DFT results

Formula & Case & Method & Remark & Transition-state energy relative to the gas-phase reactant [eV] \\
\hline
loss of one H atom from adsorbed CH3CH2OH to the Rh(111) surface, leaving CH3CH2O* and H*, at a chlorine precoverage of 6.0 atoms per nm² & supercell area of 1.01 nm² & optB88-vdW//rev-vdW-DF2 & the same calculation in rev-vdW-DF2 missed its lab check on clean surfaces' barriers; any barrier to entering the layer is left out & 0.17 \\